When Ti₃NTe (Cmcm) is calculated with r2SCAN, the magnetization M is 0.1 μB per atom.

When Cs₂CaPuCl₆ (Fm3̄m) is calculated with r²SCAN+U, the magnetization M is 0.6 μB per atom.

We ran r²SCAN+U on NaBiCoF₆ (P3̄1c) and found that its magnetization M is 0.0 μB per atom.

We ran r2SCAN on GdPa₂O₆ (Immm) and found that its magnetization M is 0.7 μB per atom.

When TiMn₄Pd₁₅ (P4/mmm) is calculated with r2SCAN, the magnetization M is 0.0 μB per atom.

When TaCo2Ir (P4/mmm) is calculated with r2SCAN, the magnetization M is 0.4 μB per atom.

When MnGa2I8 (C2/m) is calculated with r²SCAN+U+rVV10, the magnetization M is 0.0 μB per atom.

We ran r2SCAN on SrPtIrO6 (P312) and found that its magnetization M is 0.0 μB per atom.